DFT results

Mg2In3AlO8 (space group R-3m, #166) by PET-OMAD-S (machine-learned potential) -> bulk modulus 144 GPa